Computed values

NbB2 [P6/mmm], F trapped at a vacancy of Nb, F next to 1 B, host B displaced off the lattice sites by DFT-r2SCAN (remark: the real crystal is probably full of vacancies, unlike this ideal one) → QTAIM atomic charge q(F) -0.94 e, volume of the F atom's Bader basin 8.3 Å³
single F atom inserted into amorphous TaC, in one cell, at the highest saddle of the easiest endless path, with nearby atoms Ta 1.97, Ta 2.12, C 2.15 Å away by DFT-r2SCAN (remark: a learned potential made the glass) → atoms-in-molecules (AIM) net charge on the F atom -0.78 e, approximate V̄_F per atom 14.0 Å³, largest displacement magnitude among host atoms (on C) 0.77 Å
vanadium mononitride [P-6m2, no. 187], F hopping between interstitial positions, via kick-out of N by F, at the rate-limiting saddle point for 3D diffusion, F coordinated by 3 V and 2 N, host N off-lattice by DFT-r2SCAN → QTAIM atomic charge q(F) -0.74 e, volume of the F atom's Bader basin 7.0 Å³
bare Al(111), F atom (bonded to Mo; F-Mo 1.86 Å; one of 2 alike) of intact adsorbed MoF6, coverage 0.91 per nm² by r2SCAN on r2SCAN+rVV10 geometries (remark: at best metastable, as a reacted form is lower; a charge-transfer final state, so the main line may lie higher) → q_Bader(F) with the core hole (hole charge included) 0.02 e, change in adsorbate Bader electron population from the ground state to the core-hole state (overestimates electron transfer) 0.82
hydroxylated monoclinic ZrO2(-111) surface (4.5 bridging OH/nm²), F atom (bonded to Hf, and to Zr of the surface; one of 2 alike) of intact adsorbed HfF4, surface coverage 0.75 nm⁻² by r2SCAN on r2SCAN+rVV10 geometries (remark: a bond of the surface opens) → Q_Bader of F (ground state) -0.75 e, q_Bader(F) with the core hole (hole charge included) 0.00 e, change in adsorbate Bader electron population from the ground state to the core-hole state (overestimates electron transfer) 0.18, spread of initial-state F 1s binding-energy shifts over like sites (maximum minus minimum) 0.11 eV
single F atom inserted into amorphous W36Si14N50, in one cell, at the most stable site, with nearby atoms Si 1.62, Si 2.47, N 2.53 Å away by DFT-r2SCAN (remark: a most stable site has a host atom moved to another place, and a lower one may have been missed; a learned potential made the glass) → atoms-in-molecules (AIM) net charge on the F atom -0.89 e, approximate V̄_F per atom 5.1 Å³, largest displacement magnitude among host atoms (on N) 2.94 Å
AlN(0001) with 3/4 ML of F (1 ML = one per top-layer Al atom), surface F atom (bonded to Al; 0.1 Å below the adsorbate-free surface's top heavy atom; F-Al 1.68 Å) beside intact adsorbed SiH4, surface coverage 1.00 nm⁻² by r2SCAN on r2SCAN+rVV10 geometries (remark: the slab has an unscreened polarization field; a bond of the surface opens) → Q_Bader of F (ground state) -0.86 e, q_Bader(F) with the core hole (hole charge included) -0.02 e
fluorine-passivated Si(100)-2×1 surface with a single F on every dimer atom, surface F atom (bonded to Si, and to Al of the adsorbate; level with the adsorbate-free surface's top heavy atom) beside intact adsorbed AlEt3, surface coverage 0.85 nm⁻² by r2SCAN on r2SCAN+rVV10 geometries (remark: at best metastable, as a reacted form is lower) → Q_Bader of F (ground state) -0.91 e, q_Bader(F) with the core hole (hole charge included) -0.12 e
single F atom inserted into amorphous Ru80P20, single-cell result, most stable binding site, local environment Ru 2.13, 2.17, 2.20, 2.48, 2.71 Å by DFT-r2SCAN (remark: a learned potential made the glass) → atoms-in-molecules (AIM) net charge on the F atom -0.72 e, approximate V̄_F per atom 8.8 Å³, largest displacement magnitude among host atoms (on Ru) 1.22 Å
Ru(0001)-(2×2) with 0.25 ML of O in hcp sites, F atom (bonded to C, and to Ru of the surface) of intact adsorbed CH3F, surface coverage 0.99 nm⁻² by r2SCAN on r2SCAN+rVV10 geometries → Q_Bader of F (ground state) -0.67 e, q_Bader(F) with the core hole (hole charge included) -0.01 e, change in adsorbate Bader electron population from the ground state to the core-hole state (overestimates electron transfer) 0.34
GaAs(110) surface with every topmost Ga capped by one OH and every topmost As by one H, F atom (in F5W; bonded to W; F-W 1.85 Å; one of 4 alike) of the adsorbed product of the step O-H* + WF6 → O-WF5* + HF, surface coverage 0.74 nm⁻² by r2SCAN on r2SCAN+rVV10 geometries (remark: the surface is metastable, as it has a lower form; the product may have lower forms; less sure, as electrons probably drifted into a level that the hole pulls down) → q_Bader(F) with the core hole (hole charge included) 0.05 e, change in adsorbate Bader electron population from the ground state to the core-hole state (overestimates electron transfer) 0.29
V [Im-3m], F migration by the interstitial mechanism, at the highest saddle for diffusion in three dimensions, F next to 4 V by DFT-r2SCAN (remark: run without spin, though r2SCAN would give the crystal moments) → QTAIM atomic charge q(F) -0.85 e, volume of the F atom's Bader basin 8.2 Å³
CaF2 [Fm-3m], Y on Ca's site next to a vacancy of Ca, charge -1 by DFT-r2SCAN → mean Bader charge per atom for 2 F atoms lying 4.3 Å from the defect center -0.83 e, mean Bader charge per atom for 2 Ca atoms lying 5.0 Å from the defect center 1.69 e
bare, unpassivated (0001) surface of the α polymorph of Al2O3, F atom (bonded to Si) of intact adsorbed SiF2, surface coverage 0.73 nm⁻² by r2SCAN on r2SCAN+rVV10 geometries (remark: partly dissociated, with a bond stretched by over 18%; at best metastable, as a reacted form is lower) → Q_Bader of F (ground state) -0.86 e, q_Bader(F) with the core hole (hole charge included) -0.05 e, change in adsorbate Bader electron population from the ground state to the core-hole state (overestimates electron transfer) 0.19
SnO2(110) (rutile, clean surface), F atom (in F5Mo; bonded to Mo; F-Mo 1.82 Å; one of 3 alike) of reacted MoF6 (split into F5Mo (on O and Sn) and F (on Sn)), surface coverage 0.78 nm⁻² by r2SCAN on r2SCAN+rVV10 geometries (remark: other products may be lower; less sure, as electrons probably drifted into a level that the hole pulls down) → q_Bader(F) with the core hole (hole charge included) 0.05 e, change in adsorbate Bader electron population from the ground state to the core-hole state (overestimates electron transfer) 0.33